Calculated properties

MgCd5S4Te2 (No. 8) by HSE06 => lattice constant a 15.90 Å, lattice constant b 4.305 Å, lattice constant c 10.21 Å, density 4.780 g/cm³, mean distance to the nearest neighbour 2.587 Å, β of the conventional cell 105.3 °
GaAlB2N4 (No. 38) by MACE-MPA-0+D3(BJ) (machine-learned potential) => volume 8 Å³/atom
RbHI2 (No. 140) by LDA (remark: doubtful: it includes the strain energy of another functional's geometry) => formation energy -1.1 eV/atom
Pt3CdAg intermetallic (No. 10) by PET-MAD-S 1.6 (machine-learned potential) => transverse speed of sound in a polycrystal 1.701 km/s, elastic Debye temperature 225.2 K
Sr2PdAuN (strontium palladium gold nitride) (No. 123) by MS-B86bl => formation energy -0.3 eV/atom
Ba2CuZnGe2 (barium copper zinc germanide) (No. 187) by PBEsol => Poisson's ratio (Hill average) 0.268, longitudinal speed of sound in a polycrystal 3.774 km/s, transverse speed of sound in a polycrystal 2.123 km/s, elastic Debye temperature 237.8 K
CaPbSe2 (calcium lead selenide) (No. 166) by HSE06 => theoretical smallest direct gap 2.024 eV, hole mass (harmonic mean over directions) 0.299 m_e
ScAuCu intermetallic (No. 63) by PBEsol => lowest optical phonon at the zone centre (negative if imaginary) 71.83 cm⁻¹, electron-phonon coupling constant λ 0.254, electrons' mean free path at 300 K 10.17 nm